Computed values

Calculations on a surface Al atom (bonded to 5 O; 0.7 Å below the adsorbate-free surface's top heavy atom) beside intact adsorbed MgCp2 on clean α-Al₂O₃(0001) (at a coverage of 0.73/nm²) with HSE06 ΔSCF on r2SCAN+rVV10 geometries (remark: its lab check passed, but had no case like this; partly dissociated, with a bond stretched by over 18%; its calibration, in a metal, may not carry over) yield a core-level Al 2p3/2 binding energy (from the vacuum level of the adsorbate-free surface, calibrated to one measured line) of 78.44 eV.

With RPBE ΔSCF on r2SCAN+rVV10 geometries, we obtain for a surface Al atom (bonded to 6 Ru and 3 Al, and to F and C of the adsorbate; 0.1 Å above the adsorbate-free surface's top heavy atom) beside reacted CF (split into C (on Al and Ru) and F (on Al and Ru)) on bare (110) face of RuAl (at a coverage of 1.00/nm²) (remark: its lab check passed, but had no case like this; its calibration, in a metal, may not carry over; other products may be lower) a core-level Al 2p3/2 binding energy (from the Fermi level, calibrated to one measured line) of 72.83 eV.

With RPBE ΔSCF on r2SCAN+rVV10 geometries, we obtain for a surface Al atom (bonded to 6 Ni and 3 Al, and to C of the adsorbate; 0.1 Å below the adsorbate-free surface's top heavy atom) beside reacted hexafluorobutadiene (split into 2 × F (on Al) and C4F4 (on Al and Ni)) on bare (110) face of NiAl (at a coverage of 1.08/nm²) (remark: its lab check passed, but had no case like this; its calibration, in a metal, may not carry over; other products may be lower) a core-level Al 2p3/2 binding energy (from the Fermi level, calibrated to one measured line) of 72.72 eV.

With r2SCAN ΔSCF on r2SCAN+rVV10 geometries, we obtain for an Al atom (in C2H5Al; bonded to C, and to 3 N of the surface) of the adsorbed product of the step N-H* + N-AlEt2* → (N)2AlEt* + C2H6 (earlier: AlEt3 monomer binds at N-H and loses Et as C2H6) on AlN (10-10) face with all top aluminum sites singly occupied by NH₂ and all top nitrogen sites singly occupied by hydrogen (at a coverage of 1.08/nm²) (remark: its lab check passed, but had no case like this; its calibration, in a metal, may not carry over; the product may have lower forms) a core-level Al 2p3/2 binding energy (from the vacuum level of the adsorbate-free surface, calibrated to one measured line) of 77.47 eV.